Computed values

a short-circuited Pt(111)/wurtzite Al₀.₆₇Sc₀.₃₃N(0001)/Pt(111) capacitor (8 cation planes thick, ordered alloy with zigzag chains of the rarer cation, fcc Pt strained to fit the film, abrupt single-domain model, polarized from bottom to top, with one added H atom in the layer of cation plane 5 from the bottom, one per 55 Å², neutral cell) was studied in RPBE on r²SCAN+rVV10 geometries (remark: not checked against measurements), where its defect formation energy of the additional H, from H₂ at 0 K, without corrections equals 0.70 eV. a wurtzite-type Al₀.₆₇Sc₀.₃₃N(0001) capacitor with Ti-terminated TiN(111) electrodes at zero bias (8 cation planes thick, ordered alloy with zigzag chains of the rarer cation, rock-salt TiN strained to fit the film, abrupt single-domain model, polarized from bottom to top, with one added H atom in the layer of cation plane 2 from the bottom, one per 55 Å², neutral cell) was studied in r²SCAN+rVV10 (remark: not checked against measurements; the electrode is strained by up to 5.6%), where its defect formation energy of the additional H, from H₂ at 0 K, without corrections equals 1.71 eV, its number of electrons accepted from the defect by the atoms of the bottom electrode itself, from Bader charge analysis equals 0.37, its excess Bader electron count due to the defect, summed over the top electrode's own atoms equals 0.00 and its Bader charge of the added H equals 0.36 e.